Calculated properties

r²SCAN, initial state alone gives alpha-ZnP<sub>2</sub> (P4<sub>3</sub>2<sub>1</sub>2, no. 96) (element: Zn) an average Zn 2p3/2 binding energy in the initial-state approximation of 1020.60 eV and a range of initial-state Zn 2p3/2 binding energies across sites of 0.00 eV.